DFT results

ordered WSe0.25Te1.75 (Pm) / rev-vdW-DF2 (remark: doubtful) / electron effective mass: 0.46 m_0
ordered LiAg2Sn0.5Ge0.5 (P4/mmm), 1/1 superlattice / PET-OMat-S (machine-learned potential) / bulk modulus K: 63 GPa
IrNiCu2 (P3m1) / DFT (PBE) / magnetization M: 0.21 μB/atom
cubic LAO / DFT (PBEsol) / formation energy: -3.45 eV/atom [measured: LaAlO3 (perovskite, R-3c): formation enthalpy -1801.6 kJ/mol (298 K)]
AlSbO3 (Pm-3m) / DFT (PBEsol) / electron effective mass: 0.15 m_0
KLiTaNbO6 (R3), 2 + 2 superlattice / r2SCAN+D3(BJ)-ATM / formation energy: -2.82 eV/atom
SnSb2Te4, nanosheet / rVV10 / ionization energy: 5.11 eV
ZrSSe, nanosheet, parallel-stacked bilayer, Se on top of Zr / DFT-LDA / calculated band gap: 0.28 eV
Li-Ag compound LiAg3 (I4/mmm) / optB86b-vdW (remark: doubtful: it includes the strain energy of another functional's geometry) / formation energy: -0.13 eV/atom
cadmium(II) bromide, nanosheet / r2SCAN+D3(BJ) / electron affinity (EA): 3.60 eV
BiInSeTe2, nanosheet, bilayer, 180° twist, Te on top of Se / PBE+D3(BJ) (remark: doubtful) / ionization energy: 5.44 eV
Ga3SbPAs (Pmm2), 1 + 1 superlattice / PET-OMat-S (machine-learned potential) / volume: 24.8 A^3/atom
Ag-Co-Cu-Sn compound Ag4CoCuSn2 (Pm), 1/1 superlattice / DFT-LDA / density of states N(E) averaged over approximately EF ± 0.4 eV: 0.525 states/eV per atom / largest local magnetic moment (spin contribution): 0.001 μ_B
ordered Si2Sn0.5Ge0.5C (Pm), 2/2 superlattice / PET-OMat-S (machine-learned potential) / volume: 17.0 A^3/atom
Fe-Co-Ni compound FeCo2Ni (P4/mmm) / MACE-MPA-0 (machine-learned potential) / volume: 11.3 A^3/atom
TiSnS2TeSe (P3m1), 2/2 superlattice / DFT-LDA (remark: doubtful: it includes the strain energy of another functional's geometry) / formation energy: -0.82 eV/atom